Calculated properties

orthorhombic V3WRu2(010) surface [Cmmm, orthorhombic], 6.4 Å film by DFT (PBEsol) → density of electronic states g(E) within roughly 0.2 eV on either side of the Fermi level 1.179 states/eV per atom
orthorhombic PtPd8Sn2(001) surface [Immm, orthorhombic], 17.8 Å film by hybrid DFT (HSE06) → density of electronic states g(E) within roughly 0.2 eV on either side of the Fermi level 0.368 states/eV per atom
monoclinic Y5TeSe5(010) surface [C2/m, monoclinic], 8.6 Å film by DFT (LDA) → density of electronic states g(E) within roughly 0.2 eV on either side of the Fermi level 0.379 states/eV per atom
Fe2CoPdNi2, (100)-oriented film, about 11 Å thick (on the ordered crystal's own axes), with Ir for the outermost Ni by hybrid DFT (HSE06) → density of electronic states g(E) within roughly 0.2 eV on either side of the Fermi level 0.317 states/eV per atom, spin polarisation of the electronic states near the Fermi level -16.22 %, maximum local spin moment 3.368 μB
V2CGe [R3m], (11-20) surface, 5.9 Å film by hybrid DFT (HSE06) → density of electronic states g(E) within roughly 0.2 eV on either side of the Fermi level 0.391 states/eV per atom
orthorhombic Ag2SbS3(010) surface [Imm2, orthorhombic], 11.8 Å film by MGGAC (remark: doubtful: the cell's symmetry or starting geometry may have kept it from a lower structure) → density of electronic states g(E) within roughly 0.2 eV on either side of the Fermi level 0.146 states/eV per atom
hexagonal ZrAuGa(11-20) surface [P63mc, hexagonal], 4.4 Å film by DFT (PBEsol) (remark: doubtful) → density of electronic states g(E) within roughly 0.2 eV on either side of the Fermi level 0.886 states/eV per atom
tetragonal Ta5Mn4Fe(110) surface [P4/mmm, tetragonal], 8.6 Å film by DFT (r2SCAN) → density of electronic states g(E) within roughly 0.2 eV on either side of the Fermi level 0.677 states/eV per atom, spin polarisation of the electronic states near the Fermi level -11.45 %, maximum local spin moment 2.921 μB
tetragonal NpIr2Si2(100) surface [P4/nmm, tetragonal], 4.1 Å film by PBEsol+SOC (remark: not the ground state; doubtful: the run may have ended in a false, metastable or unconverged electronic or spin state) → density of electronic states g(E) within roughly 0.2 eV on either side of the Fermi level 1.371 states/eV per atom, maximum local spin moment 2.969 μB, maximum absolute local orbital moment 2.770 μB
orthorhombic Ti5WGe2Si2(100) surface [Cmmm, orthorhombic], 7.1 Å film by DFT (PBEsol) → density of electronic states g(E) within roughly 0.2 eV on either side of the Fermi level 0.987 states/eV per atom
η-AuSn4 [Ccce, orthorhombic] by optB88-vdW → density of electronic states g(E) within roughly 0.2 eV on either side of the Fermi level 0.443 states/eV per atom
rhombohedral IrNi(10-10) surface [R-3m, rhombohedral], 4.6 Å film by r²SCAN+rVV10 → density of electronic states g(E) within roughly 0.2 eV on either side of the Fermi level 1.739 states/eV per atom
rhombohedral Ti4C(10-11) surface [R-3m, rhombohedral], 10.3 Å film by r²SCAN+D3(BJ)-ATM → density of electronic states g(E) within roughly 0.2 eV on either side of the Fermi level 0.969 states/eV per atom
Ca3Pd2Au, (110)-oriented film, about 7 Å thick, with Hg for the outermost Au by TM (remark: doubtful) → density of electronic states g(E) within roughly 0.2 eV on either side of the Fermi level 0.379 states/eV per atom
tetragonal SrMg2Y(110) surface [P4/mmm, tetragonal], 5.6 Å film by hybrid DFT (HSE06) → density of electronic states g(E) within roughly 0.2 eV on either side of the Fermi level 0.686 states/eV per atom
tetragonal La2Sb [P4/nmm, tetragonal] by r²SCAN-L → density of electronic states g(E) within roughly 0.2 eV on either side of the Fermi level 1.097 states/eV per atom